DFT results

| Crystal | Symmetry | Method | Enthalpy of formation [eV per atom] |
|---|---|---|---|
| Li3Bi3NpS8 | R-3m | r2SCAN | -1.05 |